Calculated properties

DFT (r2SCAN) gives Rb2InSbTe4 (P2/m) a frequency of the lowest Γ-point optical mode (negative values denote imaginary frequencies) of 37.78 1/cm.
DFT (PBEsol) gives Mg6Se5S (P-62m) a mean clamped-ion dielectric constant of 6.555, a mean long-wavelength refractive index of 2.560 and a birefringence n_∥ − n_⊥ relative to the optic axis of 0.001.
hybrid DFT (HSE06) predicts that GdCuOSe (P4/nmm) (+2.25% uniaxial strain along [100]) has a computed band-gap energy of 2.16 eV.
PET-MAD-S 1.6+D3(BJ) (machine-learned potential) gives AgNaS (F-43m) an aggregate compressional wave velocity V_P of 4.130 km/s, a transverse elastic wave velocity in the polycrystal of 2.144 km/s and a Θ_D (elastic) of 262.7 K.
optPBE-vdW gives CuInSTe (I2_12_12_1) a ΔE_f of -0.38 eV atom⁻¹.
SevenNet-l3i5 (machine-learned potential) gives monoclinic BaBiO3 (C2/m) a frequency of the lowest Γ-point optical mode (negative values denote imaginary frequencies) of 48.46 1/cm.
GFN1-xTB (tight binding) predicts that C2GeSi3 (I-4m2) (-3% biaxial strain in the (100) plane) has a density of states within about 0.2 eV of the Fermi energy of 0.106 states/eV per atom.
DFT (PBEsol) gives C5GeSi6 (P31m) (+1.5% shear strain between [1-100] and [0001]) a computed band-gap energy of 1.38 eV.
DFT (r2SCAN) predicts that AlBr6RbZn (P312) (remark: doubtful) has a hole eff. mass (directional harmonic avg.) of 1.557 m0.
DFT (r2SCAN) predicts that O6PbPtSb (P312) has a cell volume per atom of 13.4 A^3/atom.
DFT (r2SCAN) gives Cu3Ni2P6Pd (R-3) a density ρ of 5.965 g cm⁻³, an average nearest-neighbor distance of 2.341 Å, a lattice parameter along the a axis of 6.237 Å, a c-axis length of 14.88 Å, an average bond length from Ni to its 8 closest atoms of 2.339 Å and an average bond length from Pd to its 8 closest atoms of 2.462 Å.
DFT (PBEsol) predicts that Cr2Ta (Fd-3m) (+2% uniaxial strain along [111], other dimensions held) has a frequency of the lowest Γ-point optical mode (negative values denote imaginary frequencies) of 144.8 1/cm.